Calculated properties

| formula | system | functional | remark | result |
|---|---|---|---|---|
| amorphous InGaZnO4 | O atom (bonded to 1 In, 1 Ga and 1 Zn at 1.90 to 2.11 Å), defect-free, quenched sample 4 | r²SCAN with semicore states | such values missed their lab check; a learned potential made the glass | C_Q(¹⁷O) 4.90 MHz |
| indium gallium oxide (amorphous, 3 In per 1 Ga) | O atom (of a hydroxyl; neighbours In at 2.12 Å (which has 5 O), In at 2.28 Å (6 O), In at 2.30 Å (6 O); H at 0.987 Å; 0.99 Å from the defect) at interstitial H (charge +1; as a hydroxyl; nearest metals In at 2.4 Å, Ga at 2.7 Å, In at 2.7 Å, In at 2.8 Å and In at 2.9 Å) | r²SCAN | such values missed their lab check; a learned potential made the glass | C_Q(¹⁷O) -4.39 MHz; ηQ 0.28 |
| amorphous mixed oxide of indium, gallium and zinc in the atomic proportions 1:2:1 | O atom (bonded to 1 In and 2 Ga; 3.25 Å from the defect) at an O vacancy holding one H (charge -1; as H on metal; the missing O was bonded to 1 In and 2 Ga; nearest metals In at 1.6 Å, Ga at 1.7 Å, Ga at 2.0 Å, Zn at 3.4 Å and In at 3.8 Å) | LAK on r²SCAN geometries | such values missed their lab check; a learned potential made the glass; metals trap two of the electrons, and in HSE06 such forms are almost never as stable as charge +1 | C_Q(¹⁷O) 4.37 MHz |
| gallium zinc oxide (amorphous, 5 Ga per 1 Zn) | O atom (bonded to 3 Ga at 1.84 to 1.95 Å), melt-quench model no. 1, without defects | r²SCAN with semicore states | such values missed their lab check; a learned potential made the glass | C_Q(¹⁷O) 5.26 MHz |